DFT results

Mg4HfTiO8 [P222_1]
functional: PBEsol
E_form: -3.07 eV per atom

InGaS2 [P-6m2]
functional: LDA
E_form: -0.64 eV per atom

BaIn4Si3 [P4/mmm]
functional: SCAN
remark: doubtful: it includes the strain energy of another functional's geometry
E_form: 0.02 eV per atom

rock-salt TiN [Fm-3m]
functional: PBE
E_form: -1.75 eV per atom
expt.: formation enthalpy = -80.5 kcal/mol, or -1.75 eV/atom (face-centred cubic)

Au3Cu3In2 [Amm2]
functional: r2SCAN
E_form: -0.06 eV per atom

Sr5Mn4CO13 [Pm]
functional: PBE+U
E_form: -2.60 eV per atom

PdPt3Si4 [I4mm]
functional: PBE
E_form: -0.58 eV per atom

La3ScO6 [Amm2]
functional: PBE
E_form: -3.45 eV per atom

SnGe6Si [P3m1]
functional: r2SCAN+rVV10
remark: doubtful: it includes the strain energy of another functional's geometry
E_form: 0.05 eV per atom

Zr2SnPtS8 [C2/m], C2/m-ordered, unlike-pair fraction 33%
functional: PET-OMat-S (machine-learned potential)
E_form: -0.92 eV per atom

SbGa2AlN4 [P-42m]
functional: SevenNet-l3i5 (machine-learned potential)
E_form: -0.32 eV per atom

AsSb3Se3Te3 [Cm]
functional: LDA
remark: doubtful: it includes the strain energy of another functional's geometry
E_form: -0.08 eV per atom

Ge5S3Te2 [R-3m]
functional: SevenNet-l3i5 (machine-learned potential)
E_form: -0.12 eV per atom

Mg3ZnSe4 [Pm-3m]
functional: PBE
E_form: -1.02 eV per atom

InAlSb2 [P-4m2]
functional: PBE
E_form: -0.15 eV per atom

WPt [P4/nmm]
functional: r2SCAN+rVV10
remark: doubtful: it includes the strain energy of another functional's geometry
E_form: -0.17 eV per atom

Ti3Mo3SiGe2 [P-62m]
functional: r2SCAN
E_form: -0.55 eV per atom

Pb2TiHfO6 [P4/mmm]
functional: PBEsol
E_form: -2.50 eV per atom

double perovskite Ba2ScTaO6 [Fm-3m]
functional: r2SCAN
remark: doubtful: it includes the strain energy of another functional's geometry
E_form: -3.50 eV per atom

GeSc2Se2Te2 [Imm2]
functional: LDA
E_form: -1.02 eV per atom

CaMn2Te3 [P-3m1]
functional: PET-OMat-S (machine-learned potential)
remark: not the ground state
E_form: -0.56 eV per atom

SnWS4, sheet
functional: MACE-MPA-0 (machine-learned potential)
E_form: -0.35 eV per atom

Ni3Sn2In2 [C2/m]
functional: optB88-vdW
E_form: -0.12 eV per atom

Mn2ZrTiO6 [R3]
functional: LDA
E_form: -2.70 eV per atom